DFT results

formula; system; functional; remark; closest Co-Al separation at the solute atom [Å]; net atomic charge of the Co solute (Bader) [e]; Hirshfeld spin moment of the Co solute [Bohr magnetons]; site volume of the Co solute from Voronoi tessellation [Å^3]
Co on Sc sites at the coincidence-matched interface of bilayer graphene with Al₃Sc(111); most stable site, one solute atom per 0.87 nm², matched at 3:16 surface cells, rotated by 30°, graphene strained by 1.8% and 1.8%; r2SCAN+rVV10; an idealized interface, with no sites tried inside the graphene; 2.48; -1.39; 1.32; 18.4